Simulation summary

Task: estimate the DFT-PBE result for CaPdPb (P-62m).
Answer: formation energy per atom -0.62 eV atom⁻¹

Q: What does DFT (r2SCAN) give for AlPO4 (I-4)?
A: The Debye sound velocity is 3.55 km s⁻¹, the highest acoustic velocity v_max over all propagation directions is 5.62 km s⁻¹, the lowest elastic wave velocity along any direction is 2.89 km s⁻¹, the polycrystalline acoustic impedance is 10.8 MRayl and the minimum lattice thermal conductivity at 300 K (Cahill model) is 0.93 W/mK.

Q: What does hybrid DFT (HSE06) give for Ba₂SrWO₆ (R3̄)?
A: The computed minimum vertical gap between the valence and conduction bands is 4.46 eV.

Task: estimate the r2SCAN+U fit to orders result for orthorhombic LaFeO₃.
Answer: spin-wave bandwidth from exchange constants fitted to magnetic orderings 91 meV, Curie-Weiss temperature from energy mapping -1019 K, magnon speed from a fit to the energies of magnetic configurations 31.1 km s⁻¹ and mean-field Néel temperature T_N from energy mapping 887 K
Experiment gives it a Curie-Weiss temperature of -2000 K (very approximate, Curie-Weiss law poorly obeyed).

Task: estimate the r2SCAN+U result for Ba₂ScUO₆ (Fm3̄m) (remark: the magnetic order is undecided).
Answer: magnetic moment 0.10 μB/atom

Task: estimate the r2SCAN+rVV10 result for Ti₃N₃IBr₂ (Pmmn).
Answer: cell volume per atom 19.3 Å^3/atom

Q: What does DFT (r2SCAN) give for Ca₂AgBiS₄ (P2₁/m)?
A: The magnetic moment is 0.00 μB/atom.

Q: What does r2SCAN+D3 give for V2N (Pmmn)?
A: The magnetic moment is 0.00 μB/atom.

Task: estimate the r2SCAN+rVV10 result for Cr₃Se₃Br₂Cl (P31m).
Answer: cell volume per atom 22.6 Å^3/atom

Q: What does r2SCAN+rVV10 give for SiCCl₃F₃ (C2/m)?
A: The formation energy per atom is -1.59 eV atom⁻¹.

Task: estimate the r2SCAN+rVV10 result for Nb₂AuC (P6₃/mmc).
Answer: formation energy per atom -0.48 eV atom⁻¹

Q: What does DFT (r2SCAN) give for Hf6NiGa2 (P-62m)?
A: The magnetic moment is 0.00 μB/atom.